{"compound": "clean Mo(110) surface", "system": "reaction AlMe2(OiPr) → C5H12AlO* + H* (by C-H scission; AlMe2(OiPr) = isopropoxodimethylaluminium), in-plane cell area 1.12 nm²", "method": "r2SCAN+rVV10", "remark": "other bonds change too", "C–H separation at the saddle point for the bond that breaks [Å]": 1.46, "TS imaginary frequency (lower bound) [cm⁻¹]": 931}
{"compound": "clean Ru(0001) surface", "system": "reaction Al(iBu)3 → C12H26Al* + H* (by C-H scission; Al(iBu)3 = triisobutylaluminium), in-plane cell area 1.57 nm²", "method": "r2SCAN+rVV10", "C–H separation at the saddle point for the bond that breaks [Å]": 1.54, "TS imaginary frequency (lower bound) [cm⁻¹]": 928}
{"compound": "bare Cu(111)", "system": "reaction BuCN → C5H8N* + H* (by C-H scission; BuCN = pentanenitrile), 0.88 nm² cell", "method": "r2SCAN+rVV10", "C–H separation at the saddle point for the bond that breaks [Å]": 1.85, "TS imaginary frequency (lower bound) [cm⁻¹]": 696, "ZPE contribution to the energy of the transition state measured from the separated reactants [eV]": -0.25}
{"compound": "bare W(110)", "system": "reaction FC6H4NH2 → C6H5FN* + H* (by C-H scission), 1.13 nm² cell", "method": "r2SCAN+rVV10", "C–H separation at the saddle point for the bond that breaks [Å]": 1.64, "TS imaginary frequency (lower bound) [cm⁻¹]": 1176}